Computed values

ZrNCl on PbI2
functional: r2SCAN+rVV10 with HSE06 band edges
remark: this method failed a lab check: barrier for holes
hole barrier from PbI2 into ZrNCl: 0.630 eV

P21/c SrNb2O6(010) on Fm-3m Li2S(110)
functional: r2SCAN+rVV10 with HSE06 band edges
hole barrier from SrNb2O6 into Li2S: -1.76 eV
electron barrier from Li2S into SrNb2O6: -1.57 eV

monolayer LaOBr stacked on monolayer PdS2
functional: r2SCAN+rVV10 with HSE06 band edges
remark: this method failed a lab check: barrier for holes
hole barrier from PdS2 into LaOBr: 1.73 eV

rhombohedral RbSmO2(10-14) on top of cubic Gd2O3(110)
functional: r2SCAN+rVV10
work of separation: 1.29 J m-2
d_min (film–substrate): 2.28 Å
interface dipole (ID): -0.622 eV

CsCl-type NdHg(100) on a cubic BaZrO3(100) substrate
functional: r2SCAN+rVV10 with HSE06 band edges
remark: this method failed a lab check: a barrier's change between two metals on one substrate; 4f levels left out
Φ_Bn: 0.198 eV
Φ_Bp: 4.48 eV

junction between In0.125Ga0.875As and In0.25Al0.375Ga0.375As, pseudomorphic on InP(001)
functional: HSE06 + spin-orbit coupling
electron barrier from In0.125Ga0.875As into In0.25Al0.375Ga0.375As: 0.315 eV
hole barrier from In0.125Ga0.875As into In0.25Al0.375Ga0.375As: 0.254 eV
calculated energy gap of In0.125Ga0.875As: 0.616 eV
calculated energy gap of In0.25Al0.375Ga0.375As: 1.19 eV

rosiaite-type PbSb2O6(10-12)/orthorhombic NaAlF4(010)
functional: r2SCAN+rVV10 with HSE06 band edges
hole barrier from PbSb2O6 into NaAlF4: 3.53 eV
electron barrier from NaAlF4 into PbSb2O6: -2.55 eV

orthorhombic Sr3Sn2O7(100) on top of cubic InP(110), coincidence cell 2
functional: r2SCAN+rVV10
work of separation: 0.554 J m-2
d_min (film–substrate): 2.21 Å
interface dipole (ID): -2.01 eV

orthorhombic RbO(011)/chalcopyrite CuAlTe2(110), coincidence cell 2
functional: r2SCAN+rVV10 with HSE06 band edges
hole barrier from RbO into CuAlTe2: 0.376 eV
electron barrier from CuAlTe2 into RbO: 1.76 eV

monolayer CaI2 stacked on monolayer GaGeTe
functional: r2SCAN+rVV10 with HSE06 band edges
electron barrier from GaGeTe into CaI2: 1.28 eV

chalcopyrite CuBS2(101) on top of orthorhombic Ba2ZnBi2(010)
functional: r2SCAN+rVV10
work of separation: 0.948 J m-2
d_min (film–substrate): 2.51 Å
interface dipole (ID): 1.34 eV

I41/amd YSi2(101) on R-3 CaSnF6(01-12)
functional: r2SCAN+rVV10
d_min (film–substrate): 2.14 Å
interface dipole (ID): -1.27 eV

hexagonal NbSe2(0001) on an orthorhombic Ag3PSe4(110) substrate
functional: r2SCAN+rVV10 with HSE06 band edges
remark: this method failed a lab check: a barrier's change between two metals on one substrate
Φ_Bn: 1.04 eV
Φ_Bp: 0.287 eV

cubic Si(110)/cubic Dy2O3(110)
functional: r2SCAN+rVV10 with HSE06 band edges
remark: 4f levels left out
hole barrier from Si into Dy2O3: 3.28 eV
electron barrier from Dy2O3 into Si: -1.10 eV

rhombohedral BaTiF6(11-20)/rhombohedral BaNiF6(11-20)
functional: r2SCAN+rVV10 with HSE06 band edges
hole barrier from BaTiF6 into BaNiF6: -0.0659 eV
electron barrier from BaNiF6 into BaTiF6: 2.59 eV

monoclinic HfSe3(001) on top of tetragonal CuInS2(110)
functional: r2SCAN+rVV10
work of separation: 0.354 J m-2
d_min (film–substrate): 2.92 Å
interface dipole (ID): -0.311 eV

Pm-3m YPt3(100) on P-43m Cu3TaTe4(100)
functional: r2SCAN+rVV10
remark: this method failed a lab check: work of separation
work of separation: 1.98 J m-2

Pm-3m LaAlO3(110) on R-3 TiNb3O6(10-11)
functional: r2SCAN+rVV10
work of separation: 1.83 J m-2
d_min (film–substrate): 1.88 Å
interface dipole (ID): -0.727 eV

CaAgSi2 [Cmcm]
functional: r2SCAN meta-GGA
ΔE_f: -0.35 eV per atom

C15 YPt2(110) on top of monoclinic Al2O3(100)
functional: r2SCAN+rVV10
remark: this method failed a lab check: work of separation
work of separation: 0.869 J m-2

hexagonal NbSe2(0001) on top of orthorhombic LiC(011), coincidence cell 3
functional: r2SCAN+rVV10
remark: this method failed a lab check: work of separation
work of separation: 0.300 J m-2

junction between AlAs and AlAs0.8125P0.1875, pseudomorphic on AlAs0.8125P0.1875(110)
functional: HSE06 + spin-orbit coupling
electron barrier from AlAs into AlAs0.8125P0.1875: -0.0445 eV
hole barrier from AlAs into AlAs0.8125P0.1875: 0.117 eV
calculated energy gap of AlAs: 1.92 eV
calculated energy gap of AlAs0.8125P0.1875: 2.00 eV

rhombohedral InSe(0001)/tetragonal CuGaSe2(101)
functional: r2SCAN+rVV10 with HSE06 band edges
hole barrier from InSe into CuGaSe2: -0.371 eV
electron barrier from CuGaSe2 into InSe: -0.610 eV

monolayer ScOBr stacked on monolayer ZrNI
functional: HSE06 with r2SCAN's spin-orbit shift
calculated energy gap of ZrNI: 1.17 eV
calculated energy gap of ScOBr: 4.83 eV

junction between AlAs0.1875P0.8125 and In0.3125Al0.625Ga0.0625As0.25P0.75, pseudomorphic on AlAs0.375P0.625(001)
functional: HSE06 + spin-orbit coupling
electron barrier from AlAs0.1875P0.8125 into In0.3125Al0.625Ga0.0625As0.25P0.75: 0.251 eV
hole barrier from AlAs0.1875P0.8125 into In0.3125Al0.625Ga0.0625As0.25P0.75: -0.362 eV
calculated energy gap of AlAs0.1875P0.8125: 2.08 eV
calculated energy gap of In0.3125Al0.625Ga0.0625As0.25P0.75: 1.97 eV

HfMoP [P-62m]
functional: r2SCAN meta-GGA
ΔE_f: -1.03 eV per atom

ML α-In2Se3 (tetrahedral In down) on an Ag(100) electrode
functional: r2SCAN+rVV10 with HSE06 band edges
remark: this method failed a lab check: a barrier's change between two contacts, against spectra
Φ_Bn: 0.0978 eV
Φ_Bp: 1.44 eV

TaN(10-11) (P-62m) on top of orthorhombic W2C(101)
functional: r2SCAN+rVV10
work of separation: 3.54 J m-2
d_min (film–substrate): 2.05 Å
contact potential difference Φ(TaN) − Φ(W2C): -0.458 eV

P4/mmm TiAl(110) on F-43m CuI(110)
functional: r2SCAN+rVV10
d_min (film–substrate): 2.53 Å
interface dipole (ID): -0.413 eV

cubic ZrIr3(110) on a cubic CsPbF3(110) substrate
functional: r2SCAN+rVV10 with HSE06 band edges
remark: this method failed a lab check: a barrier's change between two metals on one substrate
Φ_Bn: 2.07 eV
Φ_Bp: 0.691 eV

FeNi/Al2O3 stack
functional: r2SCAN meta-GGA
remark: a learned potential made the glass
vacuum work function of the separated metal slab: 4.31 eV
W_sep (unrelaxed): 1.49 J m-2

tetragonal InBi(001) on top of C15 HfMo2(100)
functional: r2SCAN+rVV10
work of separation: 2.73 J m-2
d_min (film–substrate): 2.89 Å
contact potential difference Φ(InBi) − Φ(HfMo2): 0.608 eV